Calculated properties

amorphous InGaZnO4 (cooled at 3 K/ps), Ga atom (bonded to 4 O; to 5 O without the defect; 3.85 Å from the defect) at an O vacancy (charge +2; the missing O was bonded to 1 In and 2 Ga; nearest metals Ga at 2.2 Å, In at 2.5 Å, Ga at 2.7 Å, Ga at 3.2 Å and In at 3.7 Å) by r2SCAN meta-GGA (remark: not checked against measurements; a learned potential made the glass; includes a lasting rearrangement of the glass; without the cell's charged background, about 0.2 eV higher per unit of positive charge; with the core hole its sign may differ) -> initial-state ΔBE(Ga 1s) vs. the Ga mean in the defect-free film 0.50 eV, initial-state contribution to the Ga 1s binding energy shift, referenced to the same atom with no defect present 0.18 eV